We ran DFT-r2SCAN on a substitutional Mo impurity at the Ga site in GaAs (substituted fraction x = 1/16) and found that its total spin moment per cell is 1 μ_B and its maximum spin magnetic moment on a single atom is 0.828 μ_B. When a (010) slab of Ga3AlBAs5 in Cm (3.9-Å-thick slab) is calculated with PBEsol+D3(BJ), the electron affinity (EA) is 3.6 eV. We ran DFT-HSE06 on Ag2CuAsO4 in P1 and found that its formation energy per atom is -0.7 eV per atom. When a substitutional Ni impurity at the Pd site in La2Pd2Pb in P4/mbm (substituted fraction x = 1/12) is calculated with DFT-r2SCAN, the near-Fermi-level density of states (DOS, window half-width ≈ 0.4 eV) is 0.558 states/eV per atom.